DFT results

At the LAK on r2SCAN geometries level, an O atom (bonded to 2 In and 1 Ga; 3.05 Å from the defect) at an O vacancy holding one H (charge +1; as H on metal; the missing O was bonded to 2 In and 1 Zn; nearest metals In at 1.9 Å, In at 2.2 Å, Zn at 3.0 Å, Ga at 3.2 Å and In at 3.7 Å) in amorphous mixed oxide of indium, gallium and zinc in the atomic proportions 3:1:1 (remark: such values missed their lab check; a learned potential made the glass; includes a lasting rearrangement of the glass) shows an electric quadrupole coupling constant C_Q of the O-17 nucleus of 3.67 MHz. According to r2SCAN, an O atom (bonded to 1 In and 2 Ga; 3.20 Å from the defect) at an O vacancy (charge 0; the missing O was bonded to 1 In, 2 Ga and 1 Zn; nearest metals Ga at 1.6 Å, In at 2.1 Å, Ga at 2.2 Å, Zn at 2.5 Å and Ga at 2.9 Å) in amorphous InGaZnO4 of low density (4.75 g/cm³) (remark: not checked against measurements; a learned potential made the glass; with the core hole its sign may differ) has an O 1s BE shift (initial state only) vs. mean O BE of the defect-free film of -0.41 eV and an initial-state contribution to the O 1s binding energy shift, referenced to the same atom with no defect present of -0.36 eV.